Simulation summary

* pristine α-Al2O3(0001), reaction Al* + BCl3(g) → [1 B in Al's place]* + AlCl3(g) at a top Al atom (originally bonded to 3 O), periodic surface cell, 1.37 nm² in area: r²SCAN+rVV10 (remark: not checked against measurements) ΔE_conv -1.60 eV
* m-HfO2(-111), clean surface, reaction Hf* + 2 BCl3(g) → [2 B in Hf's place, with 2 Cl adsorbed]* + HfCl4(g) at a top Hf atom (originally bonded to 6 O), periodic surface cell, 1.31 nm² in area: rev-vdW-DF2//r²SCAN+rVV10 (remark: not checked against measurements) ΔE_conv -4.25 eV
* MgO(100) at zero adsorbate coverage, reaction Mg* + ZrCl4(g) → [1 Zr in Mg's place, with 2 Cl adsorbed]* + MgCl2(g) at a top Mg atom (originally bonded to 5 O), periodic surface cell, 1.41 nm² in area: rev-vdW-DF2//r²SCAN+rVV10 (remark: not checked against measurements) ΔE_conv -0.92 eV